Simulation summary

wurtzite aluminium nitride, nitrogen interstitial, charge +1, spin 1, about Cs symmetry, nucleus: Al with 4 N at 1.86 to 1.90 Å, 4.43 Å from the atom with the most spin, mean of 2 alike by HSE (remark: the isotropic part lacks core polarization) → isotropic hyperfine parameter a for ²⁷Al 2.72 MHz, axial hyperfine coupling constant b of ²⁷Al with A∥ = a + 2b 0.49 MHz
theta-aluminium oxide, vacancy–vacancy defect pair (V_O–V_Al), charge +2, spin 3/2, on the Al site with 4 O at a mean 1.77 Å and the O site with 3 Al at a mean 1.83 Å, about Cs symmetry, nucleus: Al with 6 O at 1.85 to 2.02 Å, 1.91 Å from the atom with the most spin, mean of 2 alike by HSE (remark: the ground state is unsure; the isotropic part lacks core polarization) → isotropic hyperfine parameter a for ²⁷Al -7.90 MHz, axial hyperfine coupling constant b of ²⁷Al with A∥ = a + 2b 0.41 MHz